intermetallic La2PtCu3 [Imm2, no. 44], gap: HSE06, wavelength: 193, period: 100, width: 30, height: 150 / PBEsol, with independent particles / refractive index n of the film at 193 nm 1.10 / film extinction coefficient at 193 nm 1.80